crystal; symmetry; system; functional; remark; result
titanium disilicide; Fddd, No. 70; randomly placed interstitial C atoms, N_defects/N_sites = 6.2/100; r2SCAN on PBEsol geometries; a cell changed shape, which a film might not allow; g(EF), electronic density of states per atom at the Fermi level 0.28 states/(eV atom)
tantalum(III) nitride; Fm-3m, No. 225; randomly placed C atoms on N sites, 5.8 defects per 100 lattice sites, i.e. 12% of the N sublattice; r2SCAN on PBEsol geometries; the perfect host distorts too; g(EF), electronic density of states per atom at the Fermi level 0.31 states/(eV atom)
iridium; Fm-3m, No. 225; free-standing 1.22 nm diameter [111] nanowire, 55 atoms per period; RPBE on rescaled r2SCAN geometries; -; g(EF), electronic density of states per atom at the Fermi level 1.27 states/(eV atom)
wolfram; Im-3m, No. 229; randomly placed interstitial N atoms, N_defects/N_sites = 12.0/100; r2SCAN on PBEsol geometries; -; g(EF), electronic density of states per atom at the Fermi level 0.50 states/(eV atom)
CoSi2; Fm-3m; free-standing 0.61 nm thick (111) film, 6 atomic layers, both faces Si-terminated and cut 0.77 Å above the next Co layer, with 8.2 H atoms/nm² adsorbed in an ordered layer on the top face; PBEsol on rescaled r2SCAN geometries; -; DOS at EF per conductor atom 0.215 states/(eV atom)
CoSi; P213; free-standing 1.1 nm thick (100) film, 20 atomic layers, both faces Co/Si-terminated and cut 0.87 Å above the next Co/Si layer, with 5.2 F atoms/nm² adsorbed in an ordered layer on the top face; PBEsol on rescaled r2SCAN geometries; functionals differ widely on its moments; DOS at EF per conductor atom 0.555 states/(eV atom)
Al3Lu; Pm-3m, No. 221; randomly placed Al atoms on Lu sites, 5.8 defects per 100 lattice sites, i.e. 23% of the Lu sublattice; LDA on PBEsol geometries; -; g(EF), electronic density of states per atom at the Fermi level 0.37 states/(eV atom)
tungsten silicide; I4/mmm, No. 139; free-standing 0.45 nm thick (110) film, 2 monolayers; DFT (r2SCAN); -; g(EF), electronic density of states per atom at the Fermi level 0.663 states/(eV atom)
dinickel silicide; Pnma, No. 62; antisite disorder, long-range atomic order 0.91, ordered limit 1, random limit 0; LDA on PBEsol geometries; -; "g(EF), electronic density of states per atom at the Fermi level 0.47 states/(eV atom); excess energy per atom over the defect-free crystal 0.067 eV/atom"
Ta; Im-3m; free-standing 1.87 nm thick (110) film, 8 atomic layers; PBEsol on rescaled r2SCAN geometries; -; g(EF), electronic density of states per atom at the Fermi level 1.23 states/(eV atom)
MoP; P-6m2; free-standing 3.08 nm thick (10-10) film, 22 atomic layers, unlike faces with the top one P-terminated; PBEsol + non-self-consistent spin-orbit coupling on rescaled r2SCAN geometries; -; g(EF), electronic density of states per atom at the Fermi level 0.466 states/(eV atom)
dipalladium silicide; P-62m, No. 189; randomly placed Si atoms on Pd sites, 12.2 defects per 100 lattice sites, i.e. 18% of the Pd sublattice; r2SCAN on PBEsol geometries; "the lattice partly rebuilt itself on relaxing; a cell changed shape, which a film might not allow"; g(EF), electronic density of states per atom at the Fermi level 0.29 states/(eV atom)
vanadium disilicide; P6_222, No. 180; randomly placed V vacancies, 12.2 defects per 100 lattice sites, i.e. 37% of the V sublattice; LDA on PBEsol geometries; -; g(EF), electronic density of states per atom at the Fermi level 0.45 states/(eV atom)
nickel monosilicide; Pnma, No. 62; free-standing 0.77 nm thick (100) film, 12 atomic layers, Si termination top and bottom, bulk-truncated d12(Si–Ni) = 0.87 Å, ordered Cl adatoms (5.4 nm⁻²) on the top face only; RPBE on rescaled r2SCAN geometries; -; DOS at EF per conductor atom 0.422 states/(eV atom)
ruthenium monoaluminide; Pm-3m, No. 221; randomly placed Al vacancies, 2.8 defects per 100 lattice sites, i.e. 6% of the Al sublattice; r2SCAN on PBEsol geometries; run without spin, though such a defect may be magnetic; g(EF), electronic density of states per atom at the Fermi level 0.80 states/(eV atom)
a-V3Si; -; quenched from the melt; r2SCAN on PBEsol geometries; a learned potential made the glass; "electronic DOS N(εF) per atom 0.79 states/(eV atom); energy above the Pm-3n crystal 0.253 eV/atom"